According to r²SCAN+rVV10, the reaction Si-CH3 + NH3 → Si-NH2 + CH4 of one molecule with one Si-CH3 bond in Si₂₂C₂₂O₃₃H₆₆ model of organosilicate glass (SiCOH) with a methyl-to-silicon ratio of 1 (at the saddle point for cleavage of one 1.84 Å bond selected for a low-lying TS, attacked Si coordinated to 3 O and 1 C, departing C to 3 H and 1 Si at 111°, 111° and 112° relative to that bond) (remark: the glass is a bond-switching model) has a partial-Hessian imaginary frequency (remaining host atoms fixed) of 1142 1/cm, a d(Si–C) between the attacked and leaving atoms of 2.40 Å, a Si–N distance (attacked atom to the molecule's N) of 1.84 Å, a distance between the attacking molecule's nitrogen and the transferring hydrogen of 1.18 Å and a r(leaving C···transferred H) of 1.56 Å.

At the r²SCAN+rVV10 level, the reaction Si-CH3 + CH3OH → Si-OCH3 + CH4 of one molecule with one Si-CH3 bond in a-SiCN:H (39 at.% H, Si₃₆N₂₂C₂₈H₅₄) (at the saddle point for cleavage of one 1.86 Å bond selected for a low-lying TS, attacked Si coordinated to 2 N and 2 C, departing C to 3 H and 1 Si at 110°, 111° and 112° relative to that bond) (remark: the glass is a bond-switching model) shows a partial-Hessian imaginary frequency (remaining host atoms fixed) of 896 1/cm, a d(Si–C) between the attacked and leaving atoms of 2.18 Å, a Si–O distance (attacked atom to the molecule's O) of 1.85 Å, a distance between the attacking molecule's oxygen and the transferring hydrogen of 1.11 Å and a r(leaving C···transferred H) of 1.51 Å.

At the r²SCAN+rVV10 level, the reaction Si-O + NH3 → Si-NH2 + H-O of one molecule with one Si-O bond in vitreous Si₂N₂O (at the TS geometry for scission of a representative 1.61 Å bond in a 163° Si–O–Si linkage, attacked Si attached to 1 O and 3 N, leaving-group O to 2 Si) (remark: a learned potential made the glass; the highest of 2 saddles; a higher saddle may lie on the way) shows a partial-Hessian imaginary frequency (remaining host atoms fixed) of 645 1/cm, a d(Si–O) between the attacked and leaving atoms of 1.89 Å, a Si–N distance (attacked atom to the molecule's N) of 1.85 Å, a distance between the attacking molecule's nitrogen and the transferring hydrogen of 1.58 Å and a r(leaving O···transferred H) of 1.07 Å.

At the r²SCAN+rVV10 level, the reaction Si-CH3 + H2O → Si-OH + CH4 of one molecule with one Si-CH3 bond in low-k organosilicate glass (SiCOH) with a 2:3 CH3:Si ratio (Si₂₇C₁₈O₄₅H₅₄ supercell) (transition state for one representative 1.84 Å Si–C bond, attacked Si coordinated by 3 O and 1 C, leaving C by 3 H and 1 Si at 110°, 111° and 111° to that bond) (remark: the glass is a bond-switching model) shows a partial-Hessian imaginary frequency (remaining host atoms fixed) of 1147 1/cm, a d(Si–C) between the attacked and leaving atoms of 2.16 Å, a Si–O distance (attacked atom to the molecule's O) of 1.80 Å, a distance between the attacking molecule's oxygen and the transferring hydrogen of 1.13 Å and a r(leaving C···transferred H) of 1.47 Å.

According to r²SCAN+rVV10, the reaction Si-O + HF → Si-F + H-O of one molecule with one Si-O bond in fluorosilicate glass (SiOF) with 7% F (modelled as Si36F8O68) (at one 1.62 Å bond picked as typical, with the attacked Si bonded to 4 O, and the leaving O to 2 Si at an angle of 142° to the bond, at the transition state) (remark: the glass is a bond-switching model) has a partial-Hessian imaginary frequency (remaining host atoms fixed) of 537 1/cm, a d(Si–O) between the attacked and leaving atoms of 1.78 Å, a Si–F distance (attacked atom to the molecule's F) of 1.91 Å, a distance between the attacking molecule's fluorine and the transferring hydrogen of 1.23 Å and a r(leaving O···transferred H) of 1.15 Å.

According to r²SCAN+rVV10, the reaction P-O + HCl → P-Cl + H-O of one molecule with one P-O bond in PSG with a cation fraction P/(P + Si) of 1/9 (model Si₃₂P₄O₇₄) (at one 1.58 Å bond picked for a low transition state, with the attacked P bonded to 4 O, and the leaving O to 1 P and 1 Si at an angle of 137° to the bond, at the transition state) (remark: the glass is a bond-switching model; other bonds change too; the highest of 2 saddles) has a partial-Hessian imaginary frequency (remaining host atoms fixed) of 127 1/cm, a d(P–O) between the attacked and leaving atoms of 2.22 Å, a P–Cl distance (attacked atom to the molecule's Cl) of 2.02 Å, a distance between the attacking molecule's chlorine and the transferring hydrogen of 3.57 Å and a r(leaving O···transferred H) of 1.66 Å.

According to r²SCAN+rVV10, the reaction Si-N + H2 → Si-H + H-N of one molecule with one Si-N bond in SiOCN (amorphous, 11 at% H, model formula Si₄₀O₄₀N₁₈C₁₀H₁₄) (at one 1.73 Å bond picked as typical, with the attacked Si bonded to 2 O, 1 N and 1 C, and the leaving N to 3 Si at angles of 116° and 118° to the bond, at the transition state) (remark: the glass is a bond-switching model; the attacked bond doesn't fully break) has a partial-Hessian imaginary frequency (remaining host atoms fixed) of 829 1/cm, a d(Si–N) between the attacked and leaving atoms of 1.91 Å, a Si···H separation of the attacked centre and the guest molecule's attacking atom of 1.71 Å, a distance d(H–H) between the molecule's attacking atom and the atom being transferred of 1.20 Å and a r(leaving N···transferred H) of 1.16 Å.

According to r²SCAN+rVV10, the reaction Si-O + HCl → Si-Cl + H-O of one molecule with one Si-O bond in amorphous silicon oxycarbide with 9% C and no H (modelled as Si42C10O64) (at one 1.68 Å bond picked for a low product, with the attacked Si bonded to 3 O and 1 C, and the leaving O to 2 Si at an angle of 125° to the bond, at the transition state) (remark: the glass is a bond-switching model) has a partial-Hessian imaginary frequency (remaining host atoms fixed) of 221 1/cm, a d(Si–O) between the attacked and leaving atoms of 1.87 Å, a Si–Cl distance (attacked atom to the molecule's Cl) of 2.73 Å, a distance between the attacking molecule's chlorine and the transferring hydrogen of 1.60 Å and a r(leaving O···transferred H) of 1.15 Å.

At the r²SCAN+rVV10 level, the reaction Si-H + H2O → Si-OH + H2 of one molecule with one Si-H bond in amorphous Si₄₄N₆₂H₂₆ (a model of SiN:H at 20 at.% H concentration) (at one 1.47 Å bond picked as typical, with the attacked Si bonded to 1 H and 3 N, and the leaving H to 1 Si, at the transition state) (remark: the glass is a bond-switching model) shows a partial-Hessian imaginary frequency (remaining host atoms fixed) of 1187 1/cm, a d(Si–H) between the attacked and leaving atoms of 1.72 Å, a Si–O distance (attacked atom to the molecule's O) of 1.86 Å, a distance between the attacking molecule's oxygen and the transferring hydrogen of 1.22 Å and a H···H separation (leaving atom to transferred atom) of 0.99 Å.

According to r²SCAN+rVV10, the reaction Si-H + H2O → Si-OH + H2 of one molecule with one Si-H bond in amorphous hydrogenated silicon-rich nitride (SiN:H) with 13 atomic percent hydrogen (simulation cell Si₅₂N₅₆H₁₆) (at one 1.48 Å bond picked as typical, with the attacked Si bonded to 1 H, 2 N and 1 Si, and the leaving H to 1 Si, at the transition state) (remark: the glass is a bond-switching model) has a partial-Hessian imaginary frequency (remaining host atoms fixed) of 1134 1/cm, a d(Si–H) between the attacked and leaving atoms of 1.75 Å, a Si–O distance (attacked atom to the molecule's O) of 1.84 Å, a distance between the attacking molecule's oxygen and the transferring hydrogen of 1.25 Å and a H···H separation (leaving atom to transferred atom) of 0.97 Å.

At the r²SCAN+rVV10 level, the reaction Si-Si + H2O → Si-OH + H-Si of one molecule with one Si-Si bond in silicon (amorphous, hydrogenated, 10 at.% H, cell formula H₁₂Si₁₀₈) (at one 2.34 Å bond picked as typical, with the attacked Si bonded to 4 Si, and the leaving Si to 4 Si at angles of 106°, 106° and 109° to the bond, at the transition state) (remark: a learned potential made the glass; other bonds change too; the highest of 2 saddles; a higher saddle may lie on the way) shows a partial-Hessian imaginary frequency (remaining host atoms fixed) of 1044 1/cm, a distance between the attacked and leaving Si atoms of 2.37 Å, a Si–O distance (attacked atom to the molecule's O) of 2.72 Å, a distance between the attacking molecule's oxygen and the transferring hydrogen of 1.50 Å and a r(leaving Si···transferred H) of 1.85 Å.

According to r²SCAN+rVV10, the reaction Si-C + HF → Si-F + H-C of one molecule with one Si-C bond in organosilicate glass (SiCOH) with 25% of the bridging O atoms replaced by CH₂ (Si₃₂C₁₆O₄₈H₃₂ supercell) (at the saddle point for cleavage of one 1.86 Å bond selected for a low-lying TS, attacked Si coordinated to 2 O and 2 C, departing C to 2 H and 2 Si at 105°, 106° and 126° relative to that bond) (remark: the glass is a bond-switching model) has a partial-Hessian imaginary frequency (remaining host atoms fixed) of 191 1/cm, a d(Si–C) between the attacked and leaving atoms of 2.06 Å, a Si–F distance (attacked atom to the molecule's F) of 2.11 Å, a distance between the attacking molecule's fluorine and the transferring hydrogen of 1.43 Å and a r(leaving C···transferred H) of 1.19 Å.

At the r²SCAN+rVV10 level, the reaction Si-C + HF → Si-F + H-C of one molecule with one Si-C bond in hydrogenated amorphous silicon carbide (SiC:H) with 42% H (modelled as Si40C44H60) (at one 1.91 Å bond picked for a low product, with the attacked Si bonded to 1 H and 3 C, and the leaving C to 1 H and 3 Si at angles of 101°, 103° and 131° to the bond, at the transition state) (remark: the glass is a bond-switching model) shows a partial-Hessian imaginary frequency (remaining host atoms fixed) of 809 1/cm, a d(Si–C) between the attacked and leaving atoms of 2.34 Å, a Si–F distance (attacked atom to the molecule's F) of 2.09 Å, a distance between the attacking molecule's fluorine and the transferring hydrogen of 1.15 Å and a r(leaving C···transferred H) of 1.41 Å.

According to r²SCAN+rVV10, the reaction Si-O + H2 → Si-H + H-O of one molecule with one Si-O bond in vitreous SiO₂ (at the saddle point for breaking one 1.65 Å bond between the attacked Si (bonded to 4 O) and the leaving O (bonded to 2 Si, bond angle 157°), selected for its low transition state) (remark: a learned potential made the glass) has a partial-Hessian imaginary frequency (remaining host atoms fixed) of 1009 1/cm, a d(Si–O) between the attacked and leaving atoms of 2.00 Å, a Si···H separation of the attacked centre and the guest molecule's attacking atom of 1.68 Å, a distance d(H–H) between the molecule's attacking atom and the atom being transferred of 0.97 Å and a r(leaving O···transferred H) of 1.26 Å.

At the r²SCAN+rVV10 level, the reaction Si-OH + HCl → Si-Cl + H2O of one molecule with one Si-OH bond in amorphous SiO₂ with one OH group per six Si atoms (Si₃₆O₇₅H₆ model) (at one 1.62 Å bond picked as typical, with the attacked Si bonded to 4 O, and the leaving O to 1 H and 1 Si at an angle of 122° to the bond, at the transition state) (remark: the glass is a bond-switching model; leaves out any barrier to the bond's final parting) shows a partial-Hessian imaginary frequency (remaining host atoms fixed) of 51 1/cm, a d(Si–O) between the attacked and leaving atoms of 1.76 Å, a Si–Cl distance (attacked atom to the molecule's Cl) of 2.57 Å, a distance between the attacking molecule's chlorine and the transferring hydrogen of 2.06 Å and a r(leaving O···transferred H) of 1.01 Å.

According to r²SCAN+rVV10, the reaction Si-H + NH3 → Si-NH2 + H2 of one molecule with one Si-H bond in hydrogenated amorphous silicon carbonitride (SiCN:H) with 21% H (modelled as Si46N32C26H28) (at one 1.48 Å bond picked as typical, with the attacked Si bonded to 1 H, 1 N and 2 C, and the leaving H to 1 Si, at the transition state) (remark: the glass is a bond-switching model) has a partial-Hessian imaginary frequency (remaining host atoms fixed) of 999 1/cm, a d(Si–H) between the attacked and leaving atoms of 1.74 Å, a Si–N distance (attacked atom to the molecule's N) of 1.85 Å, a distance between the attacking molecule's nitrogen and the transferring hydrogen of 1.54 Å and a H···H separation (leaving atom to transferred atom) of 0.92 Å.